monoclinic CrTi3P4 [P2/m, No. 10] by PBEsol (remark: not the ground state) → density 4.527 g/cm³, mean distance to the nearest neighbour 2.420 Å, lattice constant a 5.784 Å, lattice constant b 3.393 Å, lattice constant c 5.971 Å, β of the conventional cell 90.08 °
rhombohedral TiW2Mo4Al [R-3m, No. 166], ordering with R-3m symmetry, 50% of pairs unlike by r2SCAN → density 10.97 g/cm³, mean distance to the nearest neighbour 2.692 Å, lattice constant a 4.466 Å, lattice constant c 43.46 Å